First-principles data

## AgGaMgTe3 in Cm
r²SCAN results
lattice contribution to the thermal conductivity at 300 K, maximized over direction (Boltzmann equation, r2SCAN functional): 2.74 W/(m·K)

## Ba4Hf3O10 in I4/mmm
r²SCAN results
lattice contribution to the thermal conductivity at 300 K, maximized over direction (Boltzmann equation, r2SCAN functional): 5.36 W/(m·K)

## 1T-germanium disulphide in P-3m1
r²SCAN+rVV10 results
lattice contribution to the thermal conductivity at 300 K, maximized over direction (Boltzmann equation, r2SCAN functional): 12.12 W/(m·K)

## Ga2Ge2S5 in Pna2_1
r²SCAN results
lattice contribution to the thermal conductivity at 300 K, maximized over direction (Boltzmann equation, r2SCAN functional): 3.56 W/(m·K)

## diamond-cubic germanium in Fd-3m
r²SCAN results
lattice contribution to the thermal conductivity at 300 K, maximized over direction (Boltzmann equation, r2SCAN functional): 62.39 W/(m·K)

## Ge4O9Sr in C2
r²SCAN results
lattice contribution to the thermal conductivity at 300 K, maximized over direction (Boltzmann equation, r2SCAN functional): 7.79 W/(m·K)

## Ag2CdGeS4 in Pmn2_1
r²SCAN+rVV10 results
lattice contribution to the thermal conductivity at 300 K, maximized over direction (Boltzmann equation, r2SCAN functional): 0.73 W/(m·K)

## kesterite CZSiS in I-4
r²SCAN+rVV10 results
lattice contribution to the thermal conductivity at 300 K, maximized over direction (Boltzmann equation, r2SCAN functional): 7.05 W/(m·K)